Computed values

Crystal; Space group; System; Functional; Remark; Smallest-magnitude principal value of the ²⁹Si hyperfine tensor [MHz]; Median-magnitude eigenvalue of A(²⁹Si) [MHz]; Silicon-29 hyperfine interaction along the principal axis of strongest coupling [MHz]
4H-SiC; P63mc; interstitial Mo, 4H polytype, charge +3, spin 3/2, about C3v symmetry, nucleus: Si with 4 C at 1.84 to 1.99 Å and 1 Mo at 2.55 Å, 2.55 Å from the atom with the most spin, mean of 3 alike; DFT-HSE06; "the ground state is unsure; the isotropic part lacks core polarization"; 5.00; 5.08; 5.22
diamond cubic Si; Fd-3m; Ge on Si's site next to S on Si's site, charge +1, spin 1/2, about C3v symmetry, nucleus: Si with 4 Si at 2.35 to 2.36 Å, 3.65 Å from the atom with the most spin, mean of 3 alike; DFT-HSE06; the isotropic part lacks core polarization; -23.2; -25.1; -29.4
zinc-blende SiGe; -; Ag at the Si position, an ordered alloy, charge +1, spin 1, about Cs symmetry, nucleus: Si with 4 Ge at 2.40 Å, 5.97 Å from the atom with the most spin, mean of 4 alike; DFT-HSE06; the isotropic part lacks core polarization; -2.27; -2.40; -6.02
β-Si₃N₄; -; Re at the Si position, charge 0, spin 1/2, about Cs symmetry, nucleus: Si with 4 N at 1.69 to 1.74 Å, 3.03 Å from the atom with the most spin, mean of 2 alike; DFT-HSE06; the isotropic part lacks core polarization; 2.57; 4.15; 4.97